formula, symmetry, case, method, remark, result
alpha-quartz SiO2, No. 154, "Al–S defect pair (Al_Si–S_O), charge 0, C1 symmetry, atom: the defect's Al, with 3 O and 1 S as neighbours", r2SCAN, -, on-site force constant along the stiffest axis (all other atoms fixed) 40.7 eV/Å²; middle eigenvalue of the on-site force-constant matrix with all other atoms held fixed 33.5 eV/Å²; self-force constant along the softest principal axis with the rest of the lattice frozen 10.5 eV/Å²
bare W(110), -, "ordered monolayer of the thiol C12H23F3S (R-SH → RS* + ½ H2, R = 12,12,12-trifluorododecyl), 3.54 molecules per nm², 1 per cell", optB88-vdW on rev-vdW-DF2 geometries, not checked against measurements, energy of reaction per attached molecule starting from the unfunctionalised substrate and the gas (negative if downhill) -3.70 eV
amorphous TiO2 with 4.1 OH per nm², -, "reaction BuPO3H2* → BuPO3H2 at a full inhibitor layer of butylphosphonic acid (bound by BuPO3H2 + OH* → PC4H10O3* + H2O; 3.4 per nm²), 1.46 nm² cell", ωB97M-V//r2SCAN+rVV10, "r2SCAN+rVV10 missed its lab check on layers' densities and losses; from a constrained structure, not a true saddle; one patch of a glass that a learned potential made", activation energy 0.05 eV
InGaZnO4, P2/m, "vacancy of Ga next to interstitial H, Ga and Zn ordered in rows, charge -2, atom: O with 1 H at 0.99 Å, 2 Zn at 2.01 Å and 1 Ga at 2.14 Å, 1.0 Å from the defect", PBEsol ΔSCF on r2SCAN geometries, such values missed their lab check, oxygen 1s core-electron binding energy minus its value at the same site in the defect-free lattice 0.55 eV; O 1s core-level binding energy shift relative to the average over O sites in the perfect crystal 0.65 eV
gaseous ZrO(OH)2, -, name: dihydroxooxozirconium, CCSD(T)//ωB97X-D3(BJ), not checked against measurements, first vertical ionization energy 10.67 eV; adiabatic ionisation potential (AIP) 9.56 eV; vertical electron affinity 0.95 eV; adiabatic electron affinity (EA_a) 1.16 eV; anion vertical electron detachment energy (VEDE) 1.25 eV
the gas-phase dissociative ionization e⁻ + Si(NMe2)2(OH) → Si(NMe2)2 + OH⁺ + 2 e⁻, -, -, B2GP-PLYP-D3(BJ)//ωB97X-D3(BJ), not checked against measurements, 0 K thermochemical threshold energy 16.39 eV
H transfer from adsorbed Cp to the Al/Sc-terminated Al3Sc(111) surface to form cyclo[CCHCHCHCH]* and H*, -, -, optB88-vdW//rev-vdW-DF2, not checked against measurements, "reaction energy relative to isolated adsorbed species, without coadsorbate interactions 0.10 eV"
gaseous CdI2⁻, -, "doublet, anion of: cadmium diiodide", ωB97X-D3(BJ), -, charge on the Cd atom from Hirshfeld population analysis (HPA) 0.06 e; partial charge per I atom (Hirshfeld) -0.53 e; Hirshfeld spin population on the Cd atom 0.70; Hirshfeld atomic spin population of each I 0.15
HfO2/SiO2 on Si(001) (model 2), -, O atom (bonded to 2 Si at 1.64 to 1.65 Å with an angle of 152°; 1.6 Å from the defect's centre; 0.1 Å into the Si from the Si/SiO2 interface at the channel's lower face) at a Si dangling bond (backed by two Si and one O) (charge 0; spin moment 1 μB; 0.6 Å into the Si from the Si/SiO2 interface at the channel's lower face) in a stack, r2SCAN ΔSCF on HSE06 geometries, atoms' shifts narrowly missed their lab check; one small model of the interface; the mean of any spin-split line; includes this model's interface dipole, ΔE_B(O 1s) relative to the average inside the defect-free amorphous SiO2 on the upper channel surface -1.48 eV
pristine Co(0001), -, "tricarbonyl(trimethylenemethane)ruthenium adsorbed on a full inhibitor layer of butanethiol (bound by BuSH → C4H9S* + ½ H2; 6.1 per nm²), supercell area 1.47 nm², p_gas = 10 Pa", transition-state theory on r2SCAN+rVV10, not checked against measurements; with estimated vibrations, "log10(θ) at adsorption-desorption equilibrium for the intact molecule, 250 °C, reactions ignored -11.4"
single V atom on freestanding 1T-PtSe2 monolayer with one Se vacancy in the top Se layer, -, -, rev-vdW-DF2 on r2SCAN+rVV10 geometries, the same calculation in r2SCAN+rVV10 missed its lab check, relative energy of the permeation transition state (reference: isolated atom) -2.71 eV; relative energy of the pass-through transition state (zero: adatom on pristine sheet) 0.37 eV
reaction Ru(chd)(CO)3* + O* → Ru(chd)(CO)2* + CO2* on Ru(0001), -, "chd: 1,3-cyclohexadiene", rev-vdW-DF2, this method puts whole depositions too far uphill, "reaction energy relative to isolated adsorbed species, without coadsorbate interactions 0.87 eV"
P63mc 4H-SiC with 2.08% Bi occupancy of the C sublattice (1.0×10²¹ cm⁻³), -, "r2SCAN cell dimensions of the dopant-free crystal, periodic neutral dopants, h site 4-fold coordinated by Si, local point group 3m, spin-orbit effects excluded", HSE06 on r2SCAN geometries, "this method missed its lab check; another form is close in energy, and other methods may prefer it", "Drude effective mass of the dopant-free host with as many conduction electrons, modelled with rigid bands 0.421 m0; unscreened intraband plasma energy ħω_p of the dopant-free host with the Fermi level rigidly shifted to the same electron density 1.82 eV"
bulk ZnCl2, Pna21, etch reaction ZnCl2(s) + CO(g) → ZnCl2(CO)(g), rev-vdW-DF2//r2SCAN+rVV10, only r2SCAN+rVV10 has a lab check's verdict, energy of the overall reaction per atom removed 1.18 eV
sapphire (Al2O3), -, "Zn diffusing interstitially, path: the lowest for long-range travel, charge +2", r2SCAN, a rival form or path lies close; not checked against measurements, "activation energy for migration under hydrostatic strain, volume change -1.5% 2.538 eV; activation energy for migration under hydrostatic strain, volume change +1.5% 2.099 eV; activation energy for migration under -2% biaxial strain in the (001) plane 2.254 eV; activation energy for migration under +2% biaxial strain in the (001) plane 2.316 eV; activation energy for migration in the most favorable orientation, uniaxially stressed along [100] to -1% strain 2.291 eV; activation energy for migration in the most favorable orientation, uniaxially stressed along [100] to +1% strain 2.298 eV"
gas-phase fragmentation of the AlCl3(CO)⁻ anion to Cl⁻ and neutral AlCl2(CO), -, -, ωB97M-V//ωB97X-D3(BJ), not checked against measurements, ΔE of dissociation at 0 K 3.09 eV
wurtzite AlN with Zn on 8.33% of the cation sites and Ta on 4.17% of the cation sites, -, "stress-free, one quasi-random Al42Zn4Ta2N48 cell, lowest unconstrained path found for polarization reversal in 48 formula units", HSE06 on r2SCAN+rVV10 geometries, not checked against measurements, activation barrier for ferroelectric switching 83.1 meV per formula unit
intermediate formed when In(CH3)3 undergoes gas-phase ligand exchange with AlH(CH3)2 to yield InH(CH3)2 and Al(CH3)3, -, "on the singlet surface, new bonds made with the old ones still present", ωB97X-D3(BJ), -, indium–carbon distance for the bond that the reaction cleaves 2.44 Å; Mayer bond order of the reaction's scissile In–C bond 0.40; aluminum–hydrogen distance for the bond that the reaction cleaves 1.76 Å; Mayer bond order of the reaction's scissile Al–H bond 0.52; indium–hydrogen distance for the bond that the reaction forms 1.89 Å; MBO(In–H) for the bond formed during the reaction 0.40
gaseous SnI2⁺, -, "doublet, rearranged, cation of: tin diiodide", ωB97X-D3(BJ), -, ZPE 0.031 eV
cyclo[C(CH3)CH2CH2CH2CH] adsorbed on Si-terminated ZrSi2(021) (axes c < a < b), -, -, r2SCAN+rVV10//rev-vdW-DF2, the same calculation in rev-vdW-DF2 missed its lab check, chemisorption or physisorption energy (negative if bound) -1.24 eV; formation energy referenced to gas-phase CH4 and H2 4.70 eV
amorphous Ga-Zn-O with Ga:Zn = 2:1, -, "Ga atom (bonded to 4 O; 3.41 Å from the defect) at an O vacancy holding one H (charge +1; as H on metal; the missing O was bonded to 2 Ga and 1 Zn; nearest metals Ga at 1.8 Å, Zn at 2.0 Å, Ga at 2.5 Å, Zn at 3.1 Å and Ga at 3.3 Å)", r2SCAN, such values missed their lab check; a learned potential made the glass, gallium-71 quadrupolar coupling C_Q 22.0 MHz; η_Q 0.40
monoclinic Ga2O3, -, "N–vacancy defect pair (N_O–V_Ga), charge +3, spin 1/2, on the Ga site with 4 O at a mean 1.84 Å and the O site with 3 Ga at a mean 1.91 Å, about Cs symmetry, nucleus: Ga with 5 O at 1.89 to 2.03 Å, 3.27 Å from the atom with the most spin, mean of 2 alike", HSE06, the isotropic part lacks core polarization, A_iso(⁶⁹Ga) 6.08 MHz; dipolar hyperfine coupling T(⁶⁹Ga) (A∥ = A_iso + 2T) 1.33 MHz
gas-phase dissociative electron attachment e⁻ + Hf(iPr)Cl3 → Hf(iPr)Cl2 + Cl⁻, -, -, ωB97M-V//ωB97X-D3(BJ), not checked against measurements, 0 K thermochemical threshold energy 1.91 eV
a-InGaZnO (In:Ga:Zn = 1:3:2), -, "O atom (bonded to 2 Ga and 1 Zn; 2.66 Å from the defect) at an O vacancy (charge 0; the missing O was bonded to 3 Ga; nearest metals Ga at 1.4 Å, Ga at 1.6 Å, Ga at 3.3 Å, Zn at 3.3 Å and Zn at 3.3 Å)", r2SCAN, such values missed their lab check; a learned potential made the glass, ¹⁷O C_Q 4.91 MHz; η_Q 0.60
BBr2(ads) → BBr(ads) + Br(ads) on the Mo(321) surface, -, -, harmonic transition-state theory on r2SCAN+rVV10//rev-vdW-DF2, the same calculation in rev-vdW-DF2 missed its lab check on barriers, log10 k_fwd (s⁻¹) at 200 °C 12.3; log10 k_fwd (s⁻¹) at 300 °C 12.3; log10 k_fwd (s⁻¹) at 400 °C 12.4; log10 of the reverse reaction rate per site in s⁻¹ at unit coverages and 300 °C -6.2
interstitial H near the interface of SiO2 on Si(001) under 1.5% biaxial compression, -, "z = 5.7 Å into a-SiO2 (z = 0 at interface 1), nearest bonded atoms 1 O at q = +1 and 1 Si at q = -1", HSE06, one site in one model; shallow levels aren't counted, "stable defect charge at E_F − E_V = 0, with E_V that of Si 1 e; equilibrium defect charge for the Fermi level at E_C of Si -1 e"
outward diffusion of O at the Rh(111) surface, -, "1.8 O atoms/nm², from its most stable site 2.15 to 4.3 Å deep to that up to 2.15 Å deep", BEEF-vdW on rescaled rev-vdW-DF2 geometries, -, "E_a (overall, without ZPE) 1.65 eV"
monoclinic HfO2(010) between TiN(001) electrodes with 3.7 more O per nm², -, Ti atom (bonded to 5 N at 2.00 to 2.19 Å and 1 F at 2.21 Å; bonded to the added F; in the electrode's outer plane) at F on O's site (2.0 Å into the monoclinic HfO2(010) from the electrode's outer plane) in a stack, LAK ΔSCF on r2SCAN geometries, atoms' shifts narrowly missed their lab check; one small model of the interface, "Ti 2p3/2 XPS peak position in binding energy (E_F = 0, calibrated to one measured peak) 455.19 eV; Ti 2p binding energy shift with respect to the average peak position within the electrode without the defect 0.36 eV"
gaseous SiH3⁺, -, "singlet, cation of: silyl radical", ωB97X-D3(BJ), -, distance from the silicon centre to a ligand hydrogen atom 1.467 Å; angle H-Si-H 120 deg
second transition state in the aqueous oxidation of the Ge-Si bond of GeH2(SiH3)-SiH3 (a cluster model of SiGe) by HO2⁻, -, "1 further explicit water, etchant at 1 mol/L, multistep oxidation; at this point: Ge-O forms, Ge-Si breaks and O-O breaks", B3LYP-D4/C-PCM, -, "Ge-Si bond distance (bond to the leaving group) 2.603 Å; magnitude of the imaginary vibrational frequency 415 cm-1; r(Ge–O, forming) 2.646 Å; angle between the incoming and leaving groups at the reaction center 39 deg"
the first transition state in the aqueous cleavage of the Si-O bond of Si(OH)2F-OSi(OH)3 (a cluster model of SiO2) by water (helped by F⁻), -, "3 further explicit waters, etchant at 1 mol/L, associative path; at this point: Si-O forms", ωB97M-V/SMD//B3LYP-D4, -, WBI of the Si–O bond to the leaving group 0.71; partial charge on the central Si from IAO population analysis 1.95 e; leaving O atom charge (IAO) -1.03 e; Wiberg index for the partially formed Si-O bond 0.22
clean m-HfO2(-111), -, "Hf atom (bonded to 4 N, and to 2 O of the surface) of intact adsorbed Hf(NEtMe)4, at a coverage of 0.76/nm²", r2SCAN+rVV10, -, d_min(Hf–N) 2.06 Å; length of the longest hafnium–nitrogen bond 2.30 Å; minimum adsorbate–substrate bond length d(Hf–O) 2.15 Å; longest Hf–O bond length to the surface 2.39 Å; height h above the top non-H atom of the adsorbate-free slab 1.6 Å